Calculations on HgCd2S2Se(11-20) surface in No. 156 (slab thickness = 8.4 Å) with r²SCAN+D3(BJ) yield an electron affinity (EA) of 4.37 eV. With PBE+D3(BJ), we obtain for a sheet of LiBiCl4 in C2/m (2 layers) an electron affinity (EA) of 4.56 eV. With SCAN, we obtain for a nanosheet of HfZrSeO5 (remark: doubtful) an electron affinity (EA) of 4.21 eV. With HSE06@PBE, we obtain for α-La2S3(010) surface (slab thickness = 6.1 Å) an electron affinity (EA) of 2.50 eV. Calculations on Ga3PAsSb(11-20) surface in No. 156 (slab thickness = 4.1 Å) with PBEsol+D3 yield an electron affinity (EA) of 3.58 eV. With HSE06@PBE, we obtain for α-CdSO4(100) surface in No. 31 (slab thickness = 13.2 Å) an electron affinity (EA) of 4.40 eV. With DFT-PBEsol, we obtain for a (010) surface slab of GaAl2P3 (approximately 12 Å thick, {110} in cubic notation, with nitrogen replacing the outermost phosphorus) an electron affinity (EA) of 4.03 eV. With DFT-r2SCAN, we obtain for SnGe(100) surface in No. 53 (film thickness: 6.4 Å, termination: H) an electron affinity (EA) of 3.66 eV. Calculations on Ga2AlNP2(100) surface in No. 44 (slab thickness = 5.5 Å) with revPBE yield an electron affinity (EA) of 4.60 eV. Calculations on CaI2(001) surface in No. 58 (slab thickness = 9.1 Å) with DFT-PBEsol yield an electron affinity (EA) of 2.42 eV. With RPBE, we obtain for the (11-20) surface of CuInTe2 in P3m1 (6.6 Å film) an electron affinity (EA) of 4.19 eV. With revTPSS, we obtain for phenacite-type Ge3N4(0001) surface (slab thickness = 7.8 Å) an electron affinity (EA) of 5.13 eV. With DFT-PBE, we obtain for Sr2HfSnO6(100) surface in No. 87 (slab thickness = 11.4 Å) an electron affinity (EA) of 3.49 eV. Calculations on a nanosheet of TiPI in No. 156 (2 layers thick) with DFT-PBE (remark: doubtful) yield an electron affinity (EA) of 3.76 eV. Calculations on a nanosheet of Au2WS4 in No. 111 (2 layers thick) with PBE+D3(BJ) yield an electron affinity (EA) of 4.17 eV. Calculations on chalcopyrite CuAlSe2(110) surface in No. 122 (slab thickness = 7.9 Å) with PBE+D3(BJ) yield an electron affinity (EA) of 3.96 eV.